Calculated properties

Formula & Case & Functional & Remark & Energy cost of releasing the etch product from the surface into the gas phase [eV] \\
\hline
β-ZrF$_{4}$(100) + 1 ZrF$_{4}$ unit & reaction Zr(NH2)4* → Zr(NH2)4(g) at the added Zr atom (originally bonded to 6 F), 1.54 nm² cell & r2SCAN+rVV10 & not checked against measurements; a state may be metastable & 3.96 \\